{"formula": "HfZr3O8", "sg": "Amm2", "xc": "MACE-MPA-0 (machine-learned potential)", "volume per atom [Å³/atom]": 11.7}
{"formula": "ordered Hf0.25Ti0.75O2", "sg": "Cm", "case": "(100) in-plane biaxial strain of +2%", "xc": "PET-OMAD-S (machine-learned potential)", "volume per atom [Å³/atom]": 12.6}